DFT results

compound & case & method & remark & result \\
\hline
amorphous InGaZnO4 & O atom (neighbours Ga at 1.85 Å (which has 4 O), Zn at 1.94 Å (4 O), Ga at 1.95 Å (5 O)), defect-free, quenched sample 8, 1 eV broadening, energy scale calibrated to ZnO's measured peak & r2SCAN with a full core hole & such values missed their lab check; a learned potential made the glass & O K-edge absorption onset at a cross section of 0.25 Mb 532.34 eV; intensity-weighted mean energy of the O K-edge absorption (528–548 eV) 538.81 eV; photon energy at the only peak of the oxygen K-edge X-ray absorption spectrum 536.7 eV \\
amorphous In-Ga-Zn oxide (In:Ga:Zn = 1:3:6) & O atom (neighbours Ga at 1.88 Å (which has 4 O), Zn at 1.98 Å (4 O), Zn at 2.10 Å (4 O), In at 2.25 Å (5 O)), defect-free, quenched sample 2, 1 eV broadening, energy scale calibrated to ZnO's measured peak & LAK with a full core hole on r2SCAN geometries & such values missed their lab check; a learned potential made the glass & O K-edge absorption onset at a cross section of 0.25 Mb 532.29 eV; intensity-weighted mean energy of the O K-edge absorption (528–548 eV) 538.28 eV; E$_{peak}$ (O K-edge XAS, peak 1 of 3) 533.9 eV; E$_{peak}$ (O K-edge XAS, 2nd of 3 peaks) 537.2 eV; O K-edge XANES peak position (peak 3 of 3) 542.5 eV \\
amorphous indium-gallium oxide (3:1 In:Ga) & O atom (neighbours Ga at 1.91 Å (which has 5 O), In at 2.23 Å (6 O), In at 2.25 Å (6 O), In at 2.36 Å (5 O)), lower-energy rearrangement of defect-free quenched sample 1, with a broadening of 1 eV, photon energies calibrated to the peak measured for ZnO & LAK with a full core hole on r2SCAN geometries & such values missed their lab check; a learned potential made the glass & O K-edge absorption onset at a cross section of 0.25 Mb 532.17 eV; intensity-weighted mean energy of the O K-edge absorption (528–548 eV) 537.96 eV; E$_{peak}$ (O K-edge XAS, peak 1 of 2) 534.0 eV; E$_{peak}$ (O K-edge XAS, 2nd of 2 peaks) 537.0 eV \\
amorphous 3:1:1 indium-gallium-zinc oxide & O atom (of a hydroxyl; neighbours Zn at 2.12 Å (which has 4 O), In at 2.22 Å (6 O), In at 2.23 Å (5 O); H at 0.975 Å; 0.97 Å from the defect) at interstitial H (charge +1; as a hydroxyl; nearest metals In at 2.5 Å, Zn at 2.6 Å, In at 2.8 Å, In at 2.8 Å and Zn at 2.8 Å), 1 eV smearing, energy calibration from the experimental ZnO peak position & r2SCAN with half a core hole & such values missed their lab check; a learned potential made the glass; includes a lasting rearrangement of the glass & O K-edge absorption onset at a cross section of 0.25 Mb 533.23 eV; intensity-weighted mean energy of the O K-edge absorption (528–548 eV) 540.20 eV; E$_{peak}$ (O K-edge XAS, peak 1 of 3) 535.6 eV; E$_{peak}$ (O K-edge XAS, 2nd of 3 peaks) 539.3 eV; O K-edge XANES peak position (peak 3 of 3) 541.3 eV \\
amorphous indium-gallium oxide (1:1 In:Ga) & O atom (neighbours In at 2.09 Å (which has 5 O), In at 2.09 Å (5 O), In at 2.15 Å (6 O); 2.42 Å from the defect) at an O vacancy (charge +2; the missing O was bonded to 3 In and 1 Ga; nearest metals Ga at 2.0 Å, In at 2.3 Å, In at 2.5 Å, In at 2.7 Å and In at 3.3 Å), 1 eV smearing, energy calibration from the experimental ZnO peak position & LAK with a full core hole on r2SCAN geometries & such values missed their lab check; a learned potential made the glass & O K-edge absorption onset at a cross section of 0.25 Mb 530.93 eV; intensity-weighted mean energy of the O K-edge absorption (528–548 eV) 538.03 eV; E$_{peak}$ (O K-edge XAS, peak 1 of 3) 532.0 eV; E$_{peak}$ (O K-edge XAS, 2nd of 3 peaks) 533.7 eV; O K-edge XANES peak position (peak 3 of 3) 539.5 eV \\
amorphous In-Ga-Zn oxide (In:Ga:Zn = 3:1:2) & O atom (neighbours In at 2.08 Å (which has 5 O), In at 2.10 Å (5 O), In at 2.16 Å (5 O)), defect-free, quenched sample 1, 1 eV broadening, energy scale calibrated to ZnO's measured peak & r2SCAN with a full core hole & such values missed their lab check; a learned potential made the glass & O K-edge absorption onset at a cross section of 0.25 Mb 530.92 eV; intensity-weighted mean energy of the O K-edge absorption (528–548 eV) 538.36 eV; E$_{peak}$ (O K-edge XAS, peak 1 of 2) 532.5 eV; E$_{peak}$ (O K-edge XAS, 2nd of 2 peaks) 540.8 eV \\
amorphous 1:3:2 indium-gallium-zinc oxide & O atom (neighbours Ga at 1.87 Å (which has 4 O), Zn at 2.00 Å (5 O), In at 2.12 Å (5 O)), pristine, quenched model 1, 1 eV broadening, energies calibrated against the measured ZnO peak & r2SCAN with a full core hole & such values missed their lab check; a learned potential made the glass & O K-edge absorption onset at a cross section of 0.25 Mb 531.59 eV; intensity-weighted mean energy of the O K-edge absorption (528–548 eV) 538.74 eV; E$_{peak}$ (O K-edge XAS, peak 1 of 3) 533.3 eV; E$_{peak}$ (O K-edge XAS, 2nd of 3 peaks) 538.0 eV; O K-edge XANES peak position (peak 3 of 3) 540.3 eV \\
amorphous indium-zinc oxide (1:1 In:Zn) & O atom (neighbours Zn at 1.98 Å (which has 5 O), Zn at 2.05 Å (4 O), In at 2.08 Å (6 O), In at 2.11 Å (5 O)), pristine, quenched model 2, 1 eV broadening, energies calibrated against the measured ZnO peak & r2SCAN with a full core hole & such values missed their lab check; a learned potential made the glass & O K-edge absorption onset at a cross section of 0.25 Mb 532.04 eV; intensity-weighted mean energy of the O K-edge absorption (528–548 eV) 538.59 eV; E$_{peak}$ (O K-edge XAS, peak 1 of 3) 533.3 eV; E$_{peak}$ (O K-edge XAS, 2nd of 3 peaks) 535.3 eV; O K-edge XANES peak position (peak 3 of 3) 538.5 eV \\
amorphous 1:1:4 indium-gallium-zinc oxide & O atom (neighbours Zn at 1.95 Å (which has 4 O), In at 2.09 Å (5 O), In at 2.15 Å (6 O), Zn at 2.31 Å (5 O)), pristine, quenched model 1, 1 eV broadening, energies calibrated against the measured ZnO peak & r2SCAN with a full core hole & such values missed their lab check; a learned potential made the glass & O K-edge absorption onset at a cross section of 0.25 Mb 531.80 eV; intensity-weighted mean energy of the O K-edge absorption (528–548 eV) 538.26 eV; E$_{peak}$ (O K-edge XAS, peak 1 of 4) 534.1 eV; E$_{peak}$ (O K-edge XAS, 2nd of 4 peaks) 536.2 eV; O K-edge XANES peak position (peak 3 of 4) 543.8 eV; energy of the 4th of 4 peaks in the oxygen K-edge X-ray absorption spectrum 547.0 eV \\
amorphous 5:1:3 indium-gallium-zinc oxide & O atom (neighbours Zn at 2.01 Å (which has 4 O), In at 2.13 Å (5 O), In at 2.15 Å (5 O), Zn at 2.16 Å (4 O); 2.31 Å from the defect) at an O vacancy (charge +2; the missing O was bonded to 2 In, 1 Ga and 1 Zn; nearest metals In at 2.3 Å, In at 2.3 Å, Zn at 2.5 Å, Ga at 2.9 Å and In at 3.3 Å), 1 eV smearing, energy calibration from the experimental ZnO peak position & r2SCAN with a full core hole & such values missed their lab check; a learned potential made the glass; the structure isn't a minimum in HSE06; includes a lasting rearrangement of the glass & O K-edge absorption onset at a cross section of 0.25 Mb 530.99 eV; intensity-weighted mean energy of the O K-edge absorption (528–548 eV) 538.78 eV; E$_{peak}$ (O K-edge XAS, peak 1 of 3) 532.9 eV; E$_{peak}$ (O K-edge XAS, 2nd of 3 peaks) 539.3 eV; O K-edge XANES peak position (peak 3 of 3) 541.2 eV \\
amorphous 2:2:1 indium-gallium-zinc oxide & O atom (neighbours Ga at 1.84 Å (which has 4 O), In at 2.11 Å (5 O), In at 2.16 Å (5 O)), pristine, quenched model 4, 1 eV broadening, energies calibrated against the measured ZnO peak & r2SCAN with half a core hole & such values missed their lab check; a learned potential made the glass & O K-edge absorption onset at a cross section of 0.25 Mb 531.68 eV; intensity-weighted mean energy of the O K-edge absorption (528–548 eV) 538.79 eV; E$_{peak}$ (O K-edge XAS, peak 1 of 2) 534.6 eV; E$_{peak}$ (O K-edge XAS, 2nd of 2 peaks) 537.0 eV \\
amorphous 2:1:2 indium-gallium-zinc oxide & O atom (neighbours Ga at 1.90 Å (which has 4 O), Zn at 1.97 Å (4 O), Zn at 2.00 Å (4 O), Zn at 2.13 Å (5 O)), pristine, quenched model 3, 1 eV broadening, energies calibrated against the measured ZnO peak & r2SCAN with a full core hole & such values missed their lab check; a learned potential made the glass & O K-edge absorption onset at a cross section of 0.25 Mb 532.58 eV; intensity-weighted mean energy of the O K-edge absorption (528–548 eV) 538.55 eV; E$_{peak}$ (O K-edge XAS, peak 1 of 2) 534.8 eV; E$_{peak}$ (O K-edge XAS, 2nd of 2 peaks) 537.9 eV \\
amorphous In-Ga-Zn oxide (In:Ga:Zn = 1:1:2) & O atom (neighbours Zn at 1.99 Å (which has 4 O), In at 2.07 Å (5 O), In at 2.13 Å (6 O), Ga at 2.25 Å (5 O)), defect-free, quenched sample 3, 1 eV broadening, energy scale calibrated to ZnO's measured peak & r2SCAN with half a core hole & such values missed their lab check; a learned potential made the glass & O K-edge absorption onset at a cross section of 0.25 Mb 531.70 eV; intensity-weighted mean energy of the O K-edge absorption (528–548 eV) 538.68 eV; E$_{peak}$ (O K-edge XAS, peak 1 of 2) 533.7 eV; E$_{peak}$ (O K-edge XAS, 2nd of 2 peaks) 539.8 eV \\
amorphous In-Ga-Zn oxide (In:Ga:Zn = 2:1:1) & O atom (neighbours Ga at 1.84 Å (which has 4 O), Zn at 2.01 Å (4 O), In at 2.10 Å (5 O); 2.46 Å from the defect) at an O vacancy (charge +2; the missing O was bonded to 2 In and 1 Zn; nearest metals In at 2.2 Å, Zn at 2.4 Å, In at 2.4 Å, In at 3.1 Å and Zn at 3.2 Å), 1 eV broadening, energy scale calibrated to ZnO's measured peak & r2SCAN with a full core hole & such values missed their lab check; a learned potential made the glass & O K-edge absorption onset at a cross section of 0.25 Mb 531.67 eV; intensity-weighted mean energy of the O K-edge absorption (528–548 eV) 538.23 eV; E$_{peak}$ (O K-edge XAS, peak 1 of 3) 535.1 eV; E$_{peak}$ (O K-edge XAS, 2nd of 3 peaks) 540.2 eV; O K-edge XANES peak position (peak 3 of 3) 543.6 eV \\
amorphous In$_2$O$_3$ & mean spectrum of 8 random O atoms, pristine, quenched model 3, 1 eV broadening, energies calibrated against the measured ZnO peak & LAK with a full core hole on r2SCAN geometries & such values missed their lab check; a learned potential made the glass & O K-edge absorption onset at a cross section of 0.25 Mb 531.37 eV; intensity-weighted mean energy of the O K-edge absorption (528–548 eV) 538.29 eV; E$_{peak}$ (O K-edge XAS, peak 1 of 2) 533.3 eV; E$_{peak}$ (O K-edge XAS, 2nd of 2 peaks) 537.9 eV \\
amorphous 4:2:3 indium-gallium-zinc oxide & O atom (neighbours Zn at 1.89 Å (which has 4 O), In at 2.04 Å (5 O), In at 2.05 Å (5 O)), pristine, quenched model 3, 1 eV broadening, energies calibrated against the measured ZnO peak & r2SCAN with half a core hole & such values missed their lab check; a learned potential made the glass & O K-edge absorption onset at a cross section of 0.25 Mb 531.38 eV; intensity-weighted mean energy of the O K-edge absorption (528–548 eV) 538.60 eV; E$_{peak}$ (O K-edge XAS, peak 1 of 6) 533.2 eV; E$_{peak}$ (O K-edge XAS, 2nd of 6 peaks) 535.4 eV; O K-edge XANES peak position (peak 3 of 6) 538.3 eV; energy of the 4th of 6 peaks in the oxygen K-edge X-ray absorption spectrum 539.9 eV \\
amorphous Ga$_2$O$_3$ & O atom (neighbours Ga at 1.86 Å (which has 5 O), Ga at 1.88 Å (4 O), Ga at 1.90 Å (5 O)), lower-energy rearrangement of defect-free quenched sample 4, with a broadening of 1 eV, photon energies calibrated to the peak measured for ZnO & r2SCAN with a full core hole & such values missed their lab check; a learned potential made the glass & O K-edge absorption onset at a cross section of 0.25 Mb 533.07 eV; intensity-weighted mean energy of the O K-edge absorption (528–548 eV) 539.16 eV; E$_{peak}$ (O K-edge XAS, peak 1 of 3) 534.5 eV; E$_{peak}$ (O K-edge XAS, 2nd of 3 peaks) 537.1 eV; O K-edge XANES peak position (peak 3 of 3) 541.7 eV \\
amorphous In-Ga-Zn oxide (In:Ga:Zn = 10:1:1) & O atom (neighbours Ga at 1.88 Å (which has 4 O), In at 2.06 Å (4 O), In at 2.07 Å (5 O)), defect-free, quenched sample 4, 1 eV broadening, energy scale calibrated to ZnO's measured peak & r2SCAN with a full core hole & such values missed their lab check; a learned potential made the glass & O K-edge absorption onset at a cross section of 0.25 Mb 531.94 eV; intensity-weighted mean energy of the O K-edge absorption (528–548 eV) 538.33 eV; E$_{peak}$ (O K-edge XAS, peak 1 of 2) 533.5 eV; E$_{peak}$ (O K-edge XAS, 2nd of 2 peaks) 546.1 eV \\
amorphous indium-zinc oxide (1:3 In:Zn) & O atom (neighbours Zn at 1.94 Å (which has 4 O), Zn at 1.99 Å (4 O), Zn at 2.00 Å (4 O), Zn at 2.22 Å (5 O)), pristine, quenched model 2, 1 eV broadening, energies calibrated against the measured ZnO peak & LAK with a full core hole on r2SCAN geometries & such values missed their lab check; a learned potential made the glass & O K-edge absorption onset at a cross section of 0.25 Mb 531.85 eV; intensity-weighted mean energy of the O K-edge absorption (528–548 eV) 538.28 eV; E$_{peak}$ (O K-edge XAS, peak 1 of 3) 534.0 eV; E$_{peak}$ (O K-edge XAS, 2nd of 3 peaks) 541.7 eV; O K-edge XANES peak position (peak 3 of 3) 543.8 eV \\
amorphous 5:1:6 indium-gallium-zinc oxide & O atom (neighbours Zn at 1.93 Å (which has 4 O), Zn at 1.96 Å (4 O), In at 2.09 Å (6 O)), pristine, quenched model 3, 1 eV broadening, energies calibrated against the measured ZnO peak & r2SCAN with half a core hole & such values missed their lab check; a learned potential made the glass & O K-edge absorption onset at a cross section of 0.25 Mb 531.30 eV; intensity-weighted mean energy of the O K-edge absorption (528–548 eV) 538.64 eV; E$_{peak}$ (O K-edge XAS, peak 1 of 3) 533.6 eV; E$_{peak}$ (O K-edge XAS, 2nd of 3 peaks) 537.4 eV; O K-edge XANES peak position (peak 3 of 3) 540.6 eV \\
amorphous 1:2:1 indium-gallium-zinc oxide & O atom (neighbours Ga at 1.84 Å (which has 4 O), Ga at 1.92 Å (4 O), Zn at 2.03 Å (4 O); 2.14 Å from the defect) at an O vacancy (charge 0; the missing O was bonded to 1 In, 2 Ga and 1 Zn; nearest metals Ga at 1.6 Å, In at 1.7 Å, Ga at 2.1 Å, Zn at 2.5 Å and Zn at 3.6 Å), 1 eV smearing, energy calibration from the experimental ZnO peak position & LAK with a full core hole on r2SCAN geometries & such values missed their lab check; a learned potential made the glass & O K-edge absorption onset at a cross section of 0.25 Mb 531.53 eV; intensity-weighted mean energy of the O K-edge absorption (528–548 eV) 538.87 eV; E$_{peak}$ (O K-edge XAS, peak 1 of 5) 533.0 eV; E$_{peak}$ (O K-edge XAS, 2nd of 5 peaks) 537.3 eV; O K-edge XANES peak position (peak 3 of 5) 539.5 eV; energy of the 4th of 5 peaks in the oxygen K-edge X-ray absorption spectrum 543.8 eV \\